1. BaCaRu2O6 [Imm2, #44], fixed BaSrRu2O6 cell: HSEsol net magnetic moment μ 0.4 μ_B/atom